Simulation summary

BaSrY4O8 [Pmc21] by r²SCAN -> shear elastic modulus 66 GPa, Young modulus 167 GPa